DFT results

disodium disulfide (space group Cmce) by DFT (r2SCAN) → lowest optical phonon frequency at Γ (imaginary shown as negative) 51.09 1/cm, average high-frequency dielectric constant 3.476, directionally averaged long-wavelength refractive index 1.865
Hg₂Zn₂STe₂Se (space group Pm) by DFT (r2SCAN) → lowest optical phonon frequency at Γ (imaginary shown as negative) 18.66 1/cm
lucabindiite (KAs₄O₆Cl) by DFT (r2SCAN) → lowest optical phonon frequency at Γ (imaginary shown as negative) 24.75 1/cm
lanthanum iron phosphide (LaFe₂P₂) (space group I4/mmm), 6 GPa by DFT-PBEsol → lowest optical phonon frequency at Γ (imaginary shown as negative) 150.3 1/cm
MgPtCuIn intermetallic (space group F4̄3m) by SG4 → lowest optical phonon frequency at Γ (imaginary shown as negative) 91.91 1/cm
NiRh2 (space group I4/mmm) by hybrid DFT (HSE06) → lowest optical phonon frequency at Γ (imaginary shown as negative) 150.7 1/cm
HfCu₂ intermetallic (space group P6/mmm), (0001) biaxial strain, ε = +2.25% by DFT (r2SCAN) (remark: doubtful) → lowest optical phonon frequency at Γ (imaginary shown as negative) 116.3 1/cm
Hg₂ZnSeTe₂ (space group Imm2), 3 GPa by Stillinger-Weber (force field) → lowest optical phonon frequency at Γ (imaginary shown as negative) 46.38 1/cm
AlB₃P₂Sb₂ (space group Cmm2) by DFT (LDA) → lowest optical phonon frequency at Γ (imaginary shown as negative) 106.2 1/cm
titanium aluminum silicide (TiAlSi) (space group P6̄2m) by DFT-PBEsol → lowest optical phonon frequency at Γ (imaginary shown as negative) 165.2 1/cm, phonon-limited basal-plane resistivity at 300 K 77.70 uOhm cm, phonon-induced electrical resistivity in the c direction at 300 K 52.15 uOhm cm, λe-ph 0.742, electron mean free path at 300 K 3.126 nm
A15 wolfram, (001) biaxial strain, ε = -0.75% by PET-OMat-S (machine-learned potential) → lowest optical phonon frequency at Γ (imaginary shown as negative) 100.3 1/cm
P₂SSe₂ (space group C2/m) by rVV10 → lowest optical phonon frequency at Γ (imaginary shown as negative) -65.89 1/cm
Rb₂SeBr₄ (space group I4/mmm) by SG4 → lowest optical phonon frequency at Γ (imaginary shown as negative) 28.27 1/cm, average high-frequency dielectric constant 3.253, directionally averaged long-wavelength refractive index 1.804, signed birefringence (nε − nω) -0.369
NbRuB (space group P-62m) by MACE-MPA-0 (machine-learned potential) → lowest optical phonon frequency at Γ (imaginary shown as negative) 133.1 1/cm
Sr₃La₂O₅Te (space group P4/mmm) by SevenNet-l3i5 (machine-learned potential) (remark: doubtful: it relaxed to a cell whose proportions differ from the given one's by over 8%) → lowest optical phonon frequency at Γ (imaginary shown as negative) -194.4 1/cm
Cs₂Cu₂SSe (space group Amm2) by DFT (r2SCAN) → lowest optical phonon frequency at Γ (imaginary shown as negative) 26.27 1/cm, average high-frequency dielectric constant 3.958, directionally averaged long-wavelength refractive index 1.989
AlNi₂Cu₃ intermetallic (space group P6/mmm) by PET-OMat-S (machine-learned potential) → lowest optical phonon frequency at Γ (imaginary shown as negative) -98.93 1/cm
LaFBr2 (space group P63/mmc) by PBEsol+D3(BJ) (remark: doubtful: it relaxed to a cell whose proportions differ from the given one's by over 8%) → lowest optical phonon frequency at Γ (imaginary shown as negative) 34.29 1/cm
BaPt₂Zn₄ intermetallic (space group I4/mmm) by hybrid DFT (HSE06) → lowest optical phonon frequency at Γ (imaginary shown as negative) 62.27 1/cm
Si₅GeSn₄ (space group I4̄m2), 4 GPa by DFT (r2SCAN) → lowest optical phonon frequency at Γ (imaginary shown as negative) 57.33 1/cm
CsCdP (space group P4/nmm) by DFT-PBEsol → lowest optical phonon frequency at Γ (imaginary shown as negative) 57.63 1/cm, direction-averaged lattice contribution to the thermal conductivity at 300 K 2.313 W/mK, lattice thermal conductivity perpendicular to the c axis at 300 K 3.009 W/mK, c-axis phonon thermal conductivity κph at T = 300 K 0.921 W/mK, average κL at 300 K (isotopically pure) 2.338 W/mK
rubidium hydrogen sulfide (space group Cmcm), 6 GPa by DFT-PBEsol → lowest optical phonon frequency at Γ (imaginary shown as negative) -180.6 1/cm, average high-frequency dielectric constant 3.728, directionally averaged long-wavelength refractive index 1.931
calcium aluminum arsenide (Ca₃Al₂As₄) (space group C2/c), (010) biaxial strain, ε = +2.4% by DFT-PBEsol → lowest optical phonon frequency at Γ (imaginary shown as negative) 56.34 1/cm
CsCl-type PdAl, (001) biaxial strain, ε = +2.4% by HISS (remark: doubtful: the k-mesh, or the interpolation on it, may be too coarse) → lowest optical phonon frequency at Γ (imaginary shown as negative) 217.4 1/cm
anti-CdI2-type dititanium monoxide (space group P3̄m1), [11̄00] axis strained by +2%, remaining dimensions unchanged by DFT-PBEsol → lowest optical phonon frequency at Γ (imaginary shown as negative) 147.2 1/cm
ScNiSn (space group F-43m) by rev-vdW-DF2 → lowest optical phonon frequency at Γ (imaginary shown as negative) 168.1 1/cm
epsilon-indium(II) selenide, (0001) biaxial strain, ε = +1.2% by rev-vdW-DF2 → lowest optical phonon frequency at Γ (imaginary shown as negative) 20.29 1/cm
Al₄As₃Bi (space group Amm2), fixed Ga₄As₃Bi cell by DFT (r2SCAN) → lowest optical phonon frequency at Γ (imaginary shown as negative) 46.26 1/cm
ZnAl4Sb4S (space group R3m), +3.38% shear strain between [0001] and [1-100] by hybrid DFT (HSE06) → lowest optical phonon frequency at Γ (imaginary shown as negative) 37.60 1/cm
WHfVO6 (space group P2) by DFT-PBEsol → lowest optical phonon frequency at Γ (imaginary shown as negative) 37.57 1/cm
TiSHI (space group R3m) by DFT (LDA) → lowest optical phonon frequency at Γ (imaginary shown as negative) 139.2 1/cm
Hf4Cr (space group I4/m), on the lattice of Ta4Cr by DFT-PBEsol → lowest optical phonon frequency at Γ (imaginary shown as negative) 59.12 1/cm